DFT results

Compound, Symmetry, System, Theory, Remark, Result
RuSi, Pm-3m, "Li diffusion via vacancies, on Si's site, paired with a vacancy of Si, rich limits set by the pure elements or spontaneous vacancies, ignoring other compounds", DFT-r2SCAN, this method missed its lab check; may not be converged with the cell's size; diffusion in real samples may be far faster, "activation energy of diffusion with equilibrium vacancies, Ru-rich 2.72 eV; activation energy of diffusion with equilibrium vacancies, Si-rich 2.99 eV"
C2SiTi3, P63/mmc, "Zr diffusion via vacancies, on Si's site, paired with a vacancy of Si", RPBE on r2SCAN geometries, the same calculation in r2SCAN missed its lab check; diffusion in real samples may be far faster, "diffusion activation energy at the equilibrium vacancy concentration, bulk Si reference 3.00 eV"
NiSi2, Fm-3m, "Ga diffusion via vacancies, on Si's site, paired with a vacancy of Si, rich limits set by the pure elements or spontaneous vacancies, ignoring other compounds", DFT-r2SCAN, this method missed its lab check; an upper bound; diffusion in real samples may be far faster, "activation energy of diffusion with equilibrium vacancies, Ni-rich 1.44 eV; activation energy of diffusion with equilibrium vacancies, Si-rich 1.61 eV"
AlOs, Pm-3m, "Na diffusion via vacancies, on Al's site, paired with a vacancy of Al, rich limits set by the pure elements or spontaneous vacancies, ignoring other compounds", DFT-r2SCAN, "this method missed its lab check; a lower, disordered structure isn't counted; diffusion in real samples may be far faster", "activation energy of diffusion with equilibrium vacancies, Os-rich 5.13 eV; activation energy of diffusion with equilibrium vacancies, Al-rich 6.02 eV"
Ni2Al3, P-3m1, "Mn migration by the vacancy mechanism, on Ni's site, paired with a vacancy of Ni, rich limits set by the pure elements or spontaneous vacancies, ignoring other compounds", optB86b-vdW on r2SCAN geometries, "the same calculation in r2SCAN missed its lab check; the whole cell distorts, so it may depend on the cell's size; diffusion in real samples may be far faster", "activation energy of diffusion with equilibrium vacancies, Ni-rich 4.18 eV; activation energy of diffusion with equilibrium vacancies, Al-rich 2.64 eV"
B2Ti, P6/mmm, "Ta diffusion via vacancies, on Ti's site, paired with a vacancy of Ti, rich limits set by the pure elements or spontaneous vacancies, ignoring other compounds", DFT-r2SCAN, this method missed its lab check; may not be converged with the cell's size; diffusion in real samples may be far faster, "activation energy of diffusion with equilibrium vacancies, Ti-rich 12.57 eV; activation energy of diffusion with equilibrium vacancies, B-rich 9.21 eV"
Os, P63/mmc, "Zn diffusion via vacancies, on Os's site, paired with a vacancy of Os", PBEsol on r2SCAN geometries, the same calculation in r2SCAN missed its lab check on differences between solutes, activation energy of diffusion with equilibrium vacancies 6.09 eV; activation energy of diffusion at a fixed vacancy concentration 2.61 eV
Ti2CN, I41/amd, "In migration by the vacancy mechanism, an ordered alloy, on Ti's site, paired with a vacancy of Ti", DFT-r2SCAN, this method missed its lab check; diffusion in real samples may be far faster, "diffusion activation energy at the equilibrium vacancy concentration, bulk Ti reference 9.77 eV"
AlN2Ti, I41/amd, "migration of the Rh_N–V_N pair, an ordered alloy", RPBE on r2SCAN geometries, the same calculation in r2SCAN missed its lab check; diffusion in real samples may be far faster, "diffusion activation energy at the equilibrium vacancy concentration, N2 reference 5.48 eV"
ZrC, Fm-3m, "Co migration by the vacancy mechanism, on Zr's site, paired with a vacancy of Zr, rich limits set by the pure elements or spontaneous vacancies, ignoring other compounds", optB86b-vdW on r2SCAN geometries, the same calculation in r2SCAN missed its lab check; a lower path may be missing; diffusion in real samples may be far faster, "activation energy of diffusion with equilibrium vacancies, Zr-rich 9.54 eV; activation energy of diffusion with equilibrium vacancies, C-rich 8.35 eV"
AlSc, Pm-3m, "Ge diffusion via vacancies, on Al's site, paired with a vacancy of Al, rich limits set by the pure elements or spontaneous vacancies, ignoring other compounds", PBEsol on r2SCAN geometries, "the same calculation in r2SCAN missed its lab check; the whole cell distorts, so it may depend on the cell's size; an upper bound; diffusion in real samples may be far faster", "activation energy of diffusion with equilibrium vacancies, Sc-rich 2.93 eV; activation energy of diffusion with equilibrium vacancies, Al-rich 3.87 eV"
PtAl2, Fm-3m, "Na migration by the vacancy mechanism, on Al's site, paired with a vacancy of Al, rich limits set by the pure elements or spontaneous vacancies, ignoring other compounds", PBEsol on r2SCAN geometries, the same calculation in r2SCAN missed its lab check; diffusion in real samples may be far faster, "activation energy of diffusion with equilibrium vacancies, Pt-rich 1.80 eV; activation energy of diffusion with equilibrium vacancies, Al-rich 3.10 eV"